Mg2HgZnSeTe3 in Amm2 by vdW-DF-C09 (remark: doubtful: it includes the strain energy of another functional's geometry) => energy relative to the Pmm2 ordering -20.71 meV atom⁻¹
In4AsSb3 in Amm2 by HSE (remark: doubtful: it includes the strain energy of another functional's geometry) => energy relative to the Pmm2 ordering 3.798 meV atom⁻¹
Ti2SSe3 in P21/m by TM (remark: doubtful: it includes the strain energy of another functional's geometry) => energy relative to the Pmm2 ordering -4.626 meV atom⁻¹
CdHgSSe in P2221 by r²SCAN => energy relative to the Pmm2 ordering -0.036 meV atom⁻¹
Mo3VS8 in P63/mmc by HSE12s (remark: doubtful: it includes the strain energy of another functional's geometry) => energy relative to the Pmm2 ordering 7.604 meV atom⁻¹